DFT results

When BaMg14Ga [Amm2] (-1% biaxial strain in the (010) plane) is calculated with LDA, the V/N is 23 Å^3/atom. We ran PBE on hcp Tl (at 1.5 GPa) (remark: doubtful: the k-mesh, or the interpolation on it, may be too coarse) and found that its cell length a is 3.548 Å, its lattice parameter c is 5.437 Å, its average nearest-neighbor distance ⟨dNN⟩ is 3.404 Å, its smallest first-neighbour distance of thallium is 3.404 Å and its distance from thallium to the furthest atom in its first coordination sphere is 3.548 Å. Experiment gives Tl (α, P63/mmc) at ambient pressure a = 3.457, c = 5.525 Å. We ran HSE06 on GeO2 [Pa-3] and found that its computed band gap Eg is 2.9 eV. Experiment gives GeO2 (rutile, P42/mnm) a band gap of 4.6 eV. When Co3Mn [Pm-3m, no. 221] is calculated with PBEsol, the lowest ω_opt(Γ) (< 0 if imaginary) is 231.4 cm⁻¹. When KMgNiO6I [P312, no. 149] is calculated with LDA+U, the magnetic moment per atom is 0.2 μ_B/atom. We ran r²SCAN+D3(BJ) on Ba2TiSiO6 [Fm-3m, no. 225] (remark: without LO-TO splitting) and found that its highest phonon wavenumber at q = 0 (without LO–TO splitting) is 724 cm⁻¹. When FeMoPBi [P3m1] is calculated with MACE-MPA-0 (machine-learned potential), the GH is 43.97 GPa, the VRH-averaged elastic modulus E is 116.1 GPa, the C11 is 186.1 GPa, the C12 is 81.21 GPa, the C13 is 66.72 GPa and the C33 is 168.8 GPa. When 3R-WS2 is calculated with PBE0@PBE, the computed band gap Eg is 2.1 eV. When WS2 (R3m) is measured, the optical gap is 2.07 eV (3R). When Ta3W3C2N [P3, no. 143] is calculated with SevenNet-l3i5 (machine-learned potential), the C44 is 100.1 GPa, the Poisson's ratio νH in the Hill approximation is 0.358, the longitudinal sound speed in the polycrystalline material is 4.673 km s⁻¹, the aggregate shear-wave velocity VS is 2.198 km s⁻¹ and the Debye temperature ΘD from the average sound velocity is 312.5 K. When PbAl2S4 [Cccm, no. 66] (+1% biaxial strain in the (001) plane) is calculated with PBEsol, the cell length a is 5.976 Å, the b-axis lattice constant is 10.39 Å, the lattice parameter c is 10.27 Å, the calculated density is 4.054 g/cm3, the average nearest-neighbor distance ⟨dNN⟩ is 2.375 Å and the smallest first-neighbour distance of aluminum is 2.257 Å. As measured, unstrained PbAl2S4 (tetragonal) has a density of 4.05 g/cm³ (X-ray density). We ran rev-vdW-DF2 on GeBi4Te7 [P-3m1, no. 164] and found that its calculated density is 7.477 g/cm3, its average nearest-neighbor distance ⟨dNN⟩ is 3.082 Å, its cell length a is 4.389 Å, its lattice parameter c is 23.99 Å and its average distance from the Bi site to its 6 nearest neighbors is 3.175 Å. When it is measured, the density is 7.61 g/cm³ (hexagonal) and a = 4.348 Å (trigonal). When Cu2CoSnS4 [Fmm2, no. 42] (+1% uniaxial strain along [001]) is calculated with PBE+U, the magnetic moment per atom is 0.0 μ_B/atom. We ran PBE on TiGaAl2Sb4 [P-4m2, no. 115] and found that its lowest ω_opt(Γ) (< 0 if imaginary) is 34.09 cm⁻¹. We ran PBE on MgCdF4 [Cmmm, no. 65] (-1.5% biaxial strain in the (010) plane) and found that its V/N is 13 Å^3/atom. We ran r2SCAN on Sc2Ti2O7 [C2/m, no. 12] (+1.5% uniaxial strain along [100]) and found that its me* is 3.14 mₑ. When AgP2 [P2_1/c, no. 14] (+2% biaxial strain in the (001) plane, other dimensions held) is calculated with PBEsol+D3 (remark: doubtful), the me* is 0.36 mₑ.